Within an optimally tuned hybrid (PBE-based, with a spin-orbit correction), K6Ag6BrF23 (Cm) is found to have a calculated difference between the minimum direct gap and the fundamental gap with the optimally tuned hybrid functional of 0.07 eV.

BeB2O4 (Pna21, No. 33) was studied in PBE0, where its calculated minimum direct band gap equals 11.26 eV, its crystallographic density Dx equals 3.22 g/cm^3 and its decomposition energy ΔEd (compound minus competing phases) equals 38 meV/atom.

Within r2SCAN+U, BaV6O16 (P-1, No. 2) is found to have a cell volume per atom of 14.7 Å3/atom.

Ti2VSiP5 (P21/m, No. 11) was studied in r2SCAN+rVV10, where its cell volume per atom equals 13.8 Å3/atom.

Within r2SCAN+rVV10, Al2O2(CO3) (P-1) is found to have a magnetic moment per atom of 0.00 μB per atom.

Ba2Fe2Zn2As3P (P4mm) was studied in DFT (r2SCAN), where its calculated bandgap energy equals 0.00 eV.

TmHf3O3N3 (I213) was studied in DFT (r2SCAN), where its crystallographic density Dx equals 10.13 g/cm^3 and its decomposition energy ΔEd (compound minus competing phases) equals 49 meV/atom.

Within DFT (r2SCAN), Ga8C (Fmm2, No. 42) is found to have a cell volume per atom of 18.3 Å3/atom.

Within G₀W₀@HSE06, Cu2NiO4 (C2/c, No. 15) is found to have a spin-conserving Eg^dir (G0W0/HSE06) of 1.77 eV, a CBM exchange splitting (G0W0, HSE06 starting point) of 0.00 eV, an Eg (G0W0/HSE06) of 1.77 eV and a valence band edge spin splitting (HSE06+G0W0) of 0.00 eV.

InTiIrO5 (P-1, No. 2) was studied in PET-MAD, harmonic, on a structure that the potential relaxed and DFT didn't, where its lowest Γ-point optical phonon frequency from a machine-learned potential (negative if imaginary) equals 105 cm^-1, its ω_max(Γ) (MLIP, no LO-TO splitting) equals 736 cm^-1, its phonon ω_min over cell-doubling q (ML potential, < 0 if imaginary) equals 57 cm^-1, its wavenumber of the largest imaginary mode from a machine-learned force field (written as negative, 0 if absent) equals 0 cm^-1, its maximum phonon frequency (machine-learning potential) equals 771 cm^-1 and its average vibrational frequency calculated with a machine-learned force field equals 366 cm^-1.

Within DFT (r2SCAN), SnTcO4(101) surface (I41md, No. 109) (remark: may be polar) is found to have a surface energy per unit area of 1.44 J m-2.

Pd2AuGaO5 (Pm) was studied in DFT (r2SCAN), where its crystallographic density Dx equals 8.04 g/cm^3, its decomposition energy ΔEd (compound minus competing phases) equals 59 meV/atom, its cohesive energy equals 4.02 eV atom⁻¹ and its DOS at the Fermi level equals 0.09 per eV per atom.